First-principles data

Task: estimate the HSE06 result for the (v_O + Ba_Hf) complex in monoclinic HfO2.
Answer: association energy (energy cost of separating the pair) for Ba_Hf[2-] + v_O[2+] ⇌ (Ba_Hf–v_O)[0] 2.94 eV, association energy (energy cost of separating the pair) for Ba_Hf[2-] + v_O[1+] ⇌ (Ba_Hf–v_O)[1-] 1.90 eV, association energy (energy cost of separating the pair) for Ba_Hf[2-] + v_O[0] ⇌ (Ba_Hf–v_O)[2-] 0.77 eV and association energy (energy cost of separating the pair) for Ba_Hf[2-] + v_O[1-] ⇌ (Ba_Hf–v_O)[3-] 0.51 eV